1. C at an interstitial site of the asymmetric 31° (-5 -3 4)/(-3 2 1) grain boundary in θ-CuAl2, MLIP stability rank 2/95 (rank 1 most stable), solute coverage 0.91 atoms/nm²: DFT-PBEsol (remark: not checked against measurements) ΔE_seg relative to the lowest-energy bulk site in CuAl2 (negative values favor segregation) -0.52 eV